Task: estimate the r2SCAN+rVV10 result for rhombohedral LiBiO<sub>2</sub> (space group R-3m, rhombohedral).
Answer: E<sub>f</sub> -1.45 eV per atom

Task: estimate the r2SCAN result for rhombohedral LiAc<sub>2</sub>Rh<sub>3</sub> (space group R-3m, rhombohedral).
Answer: E<sub>f</sub> -0.47 eV per atom

Task: estimate the r2SCAN+rVV10 result for tetragonal LaZrSn (space group I4/mmm, tetragonal).
Answer: E<sub>f</sub> -0.69 eV per atom

Measurements on SrO2 (I4/mmm) find a formation enthalpy of -633.5 kJ/mol (tetragonal, 298 K).
Task: estimate the r2SCAN result for tetragonal SrO<sub>2</sub> (space group I4/mmm, tetragonal).
Answer: E<sub>f</sub> -2.09 eV per atom

Task: estimate the r2SCAN result for CdPbSb2As4P8 (space group Pnma).
Answer: E<sub>f</sub> -0.02 eV per atom

Q: What does PBEsol give for orthorhombic ZrMoRu<sub>2</sub>As<sub>2</sub> (space group Pmn2<sub>1</sub>, orthorhombic)?
A: The E<sub>f</sub> is -0.53 eV per atom.

Task: estimate the r2SCAN result for triclinic Rb<sub>8</sub>Nb<sub>2</sub>O<sub>9</sub> (space group P-1, triclinic).
Answer: E<sub>f</sub> -2.15 eV per atom

Task: estimate the r2SCAN+rVV10 result for monoclinic CdZn<sub>4</sub>Cl<sub>10</sub> (space group C2/m, monoclinic).
Answer: E<sub>f</sub> -1.41 eV per atom

Task: estimate the r2SCAN+rVV10 result for cubic Zr<sub>2</sub>ReRh (space group Fm-3m, cubic).
Answer: E<sub>f</sub> -0.60 eV per atom

Q: What does r2SCAN give for tetragonal ZrCoNiSi<sub>2</sub> (space group P4/nmm, tetragonal)?
A: The E<sub>f</sub> is -0.79 eV per atom.

Q: What does r2SCAN+rVV10 give for Cs2Ru3Ir3P5 (space group I-4m2)?
A: The E<sub>f</sub> is -0.66 eV per atom.

Task: estimate the r2SCAN+rVV10 result for cubic Tl<sub>3</sub>VS<sub>4</sub> (space group I-43m, cubic).
Answer: E<sub>f</sub> -0.72 eV per atom

Task: estimate the r2SCAN+rVV10 result for hexagonal Sr<sub>2</sub>Mg<sub>2</sub>CuP<sub>3</sub> (space group P6<sub>3</sub>/mmc, hexagonal).
Answer: E<sub>f</sub> -1.07 eV per atom

Q: What does r2SCAN give for rhombohedral Ni<sub>4</sub>Al<sub>3</sub>Si<sub>5</sub> (space group R3m, rhombohedral)?
A: The E<sub>f</sub> is -0.51 eV per atom.

Q: What does r2SCAN+rVV10 give for half-Heusler LiMgP (space group F-43m, cubic)?
A: The E<sub>f</sub> is -0.89 eV per atom.

Q: What does r2SCAN give for trigonal Ho<sub>2</sub>CF<sub>2</sub> (space group P-3m1, trigonal)?
A: The E<sub>f</sub> is -2.73 eV per atom.